{"formula": "isolated Pt adatom on Au(111) under 1.5% biaxial tensile strain", "xc": "PBEsol", "remark": "not checked against measurements", "hopping barrier along the easiest diffusion direction [eV]": 0.201}
{"formula": "one adsorbed Al atom on the bare (110) surface of RuO2", "xc": "r2SCAN+rVV10", "remark": "this method missed its lab check on barriers; the slab's magnetism may be an artefact", "hopping barrier along the easiest diffusion direction [eV]": 0.891, "E_a for hopping along the second-fastest diffusion direction [eV]": 1.768}
{"formula": "iron adatom on nickel (100)", "xc": "RPBE", "remark": "the same calculation in r2SCAN+rVV10 missed its lab check on barriers", "hopping barrier along the easiest diffusion direction [eV]": 0.701, "exchange diffusion barrier with a surface atom [eV]": 1.063}
{"formula": "isolated S adatom on single-layer WSe2", "xc": "HSE06//r2SCAN+rVV10", "remark": "the same calculation in r2SCAN+rVV10 missed its lab check on barriers; assumes that the spin changes freely along the path", "hopping barrier along the easiest diffusion direction [eV]": 1.201}
{"formula": "isolated Pd adatom on a 1T-HfS2 monolayer", "xc": "r2SCAN+rVV10", "remark": "this method missed its lab check on barriers", "hopping barrier along the easiest diffusion direction [eV]": 0.660}
{"formula": "single adatom of Co on Mo(110) with one quarter of its top-layer sites taken by Ag", "xc": "PBEsol", "remark": "not checked against measurements; functionals disagree on its spin; the added element's arrangement is assumed", "hopping barrier along the easiest diffusion direction [eV]": 1.267, "exchange diffusion barrier with a surface atom [eV]": 1.441}
{"formula": "single tungsten adatom on the (111) surface of copper whose outermost layer is 25 at.% tungsten", "xc": "PBEsol", "remark": "not checked against measurements; the adatom is metastable, as it's lower once it enters or rearranges the surface; it may sink or react before it hops; the adatom is partly embedded, or the surface buckles under it; the added element's arrangement is assumed", "hopping barrier along the easiest diffusion direction [eV]": 0.466, "exchange diffusion barrier with a surface atom [eV]": 0.793}
{"formula": "isolated B adatom on a 1T-ZrS2 monolayer", "xc": "r2SCAN+rVV10", "remark": "this method missed its lab check on barriers; may depend on the cell and k-mesh", "hopping barrier along the easiest diffusion direction [eV]": 0.525}
{"formula": "nickel adatom on zinc (0001)", "xc": "PBEsol", "remark": "the same calculation in r2SCAN+rVV10 missed its lab check on barriers; the adatom is partly embedded, or the surface buckles under it", "hopping barrier along the easiest diffusion direction [eV]": 0.009, "exchange diffusion barrier with a surface atom [eV]": 0.504}
{"formula": "tungsten adatom on tantalum (100)", "xc": "RPBE", "remark": "the same calculation in r2SCAN+rVV10 missed its lab check on barriers", "hopping barrier along the easiest diffusion direction [eV]": 1.555, "exchange diffusion barrier with a surface atom [eV]": 2.029}
{"formula": "isolated Al adatom on Ru(0001) under 1.5% biaxial compressive strain", "xc": "PBEsol", "remark": "not checked against measurements", "hopping barrier along the easiest diffusion direction [eV]": 0.154}
{"formula": "single In adatom on θ-TaN(0001), with a full layer of NH in the places of the next N", "xc": "RPBE", "remark": "the same calculation in r2SCAN+rVV10 missed its lab check on barriers; an idealized termination", "hopping barrier along the easiest diffusion direction [eV]": 0.074}
{"formula": "isolated Pt adatom on Pt(111) carrying one S atom per four surface atoms", "xc": "r2SCAN+rVV10", "remark": "not checked against measurements; the program warned about an electronic state; the added element's arrangement is assumed", "hopping barrier along the easiest diffusion direction [eV]": 0.462}
{"formula": "a single Rh adatom on monolayer 1T-PtSe2", "xc": "r2SCAN+rVV10", "remark": "this method missed its lab check on barriers", "hopping barrier along the easiest diffusion direction [eV]": 0.549}
{"formula": "a single Ni adatom on bare MgO(100)", "xc": "HSE06//r2SCAN+rVV10", "remark": "the same calculation in r2SCAN+rVV10 missed its lab check on barriers; assumes that the spin changes freely along the path", "hopping barrier along the easiest diffusion direction [eV]": 0.267}
{"formula": "one adsorbed Mg atom on the bare (10-10) surface of AlN", "xc": "r2SCAN+rVV10", "remark": "this method missed its lab check on barriers", "hopping barrier along the easiest diffusion direction [eV]": 0.178, "E_a for hopping along the second-fastest diffusion direction [eV]": 0.959}
{"formula": "isolated Pd adatom on a 1T-SnS2 monolayer", "xc": "HSE06//r2SCAN+rVV10", "remark": "the same calculation in r2SCAN+rVV10 missed its lab check on barriers", "hopping barrier along the easiest diffusion direction [eV]": 0.906}
{"formula": "one adsorbed Zn atom on the bare (100) surface of TiC", "xc": "rev-vdW-DF2", "remark": "the same calculation in r2SCAN+rVV10 missed its lab check on barriers", "hopping barrier along the easiest diffusion direction [eV]": 0.089}
{"formula": "one boron atom adsorbed on the bare (001) face of β-phase Mo2N", "xc": "RPBE", "remark": "the same calculation in r2SCAN+rVV10 missed its lab check on barriers", "hopping barrier along the easiest diffusion direction [eV]": 2.477}
{"formula": "single adatom of W on Al(111) with one quarter of its top-layer sites taken by Ta", "xc": "PBEsol", "remark": "not checked against measurements; the adatom is metastable, as it's lower once it enters or rearranges the surface; the added element's arrangement is assumed", "hopping barrier along the easiest diffusion direction [eV]": 0.936, "exchange diffusion barrier with a surface atom [eV]": 1.133}
{"formula": "a single Ga adatom on Ir(111)", "xc": "r2SCAN+rVV10", "remark": "this method missed its lab check on barriers", "hopping barrier along the easiest diffusion direction [eV]": 0.151}
{"formula": "a single Ni adatom on monolayer h-BN", "xc": "PBEsol", "remark": "the same calculation in r2SCAN+rVV10 missed its lab check on barriers", "hopping barrier along the easiest diffusion direction [eV]": 0.331}
{"formula": "a single Pt adatom on bare monoclinic ZrO2(-111)", "xc": "PBEsol", "remark": "the same calculation in r2SCAN+rVV10 missed its lab check on barriers; the adatom is metastable, as it's lower once it enters or rearranges the surface; it may sink or react before it hops", "hopping barrier along the easiest diffusion direction [eV]": 1.218}
{"formula": "isolated Si adatom on monolayer-H-covered diamond(111), one H bonded to each top C atom", "xc": "r2SCAN+rVV10", "remark": "this method missed its lab check on barriers", "hopping barrier along the easiest diffusion direction [eV]": 0.096}
{"formula": "isolated Mn adatom on Rh(111) under 1.5% biaxial tensile strain", "xc": "r2SCAN+rVV10", "remark": "not checked against measurements; the slab's magnetism may be an artefact", "hopping barrier along the easiest diffusion direction [eV]": 0.121}
{"formula": "a single Mg adatom on bare CoSi2(111), ending in a Si-Co-Si trilayer", "xc": "RPBE", "remark": "the same calculation in r2SCAN+rVV10 missed its lab check on barriers", "hopping barrier along the easiest diffusion direction [eV]": 0.734}
{"formula": "bismuth adatom on niobium (110)", "xc": "RPBE", "remark": "the same calculation in r2SCAN+rVV10 missed its lab check on barriers", "hopping barrier along the easiest diffusion direction [eV]": 0.285}
{"formula": "tantalum adatom on osmium (0001)", "xc": "r2SCAN+rVV10", "remark": "this method missed its lab check on barriers", "hopping barrier along the easiest diffusion direction [eV]": 0.597}
{"formula": "silicon adatom on rhenium (0001)", "xc": "RPBE", "remark": "the same calculation in r2SCAN+rVV10 missed its lab check on barriers", "hopping barrier along the easiest diffusion direction [eV]": 0.210}
{"formula": "antimony adatom on iron (100)", "xc": "r2SCAN+rVV10", "remark": "this method missed its lab check on barriers", "hopping barrier along the easiest diffusion direction [eV]": 1.241, "exchange diffusion barrier with a surface atom [eV]": 1.422}
{"formula": "a single Mo adatom on bare GaAs(110)", "xc": "HSE06//r2SCAN+rVV10", "remark": "the same calculation in r2SCAN+rVV10 missed its lab check on barriers; the adatom is metastable, as it's lower once it enters or rearranges the surface; it may sink or react before it hops; it lies within the top layers, so is no ordinary adatom; assumes that the spin changes freely along the path; functionals disagree on its spin", "hopping barrier along the easiest diffusion direction [eV]": 0.759}
{"formula": "rhenium adatom on titanium (0001)", "xc": "r2SCAN+rVV10", "remark": "this method missed its lab check on barriers", "hopping barrier along the easiest diffusion direction [eV]": 0.208}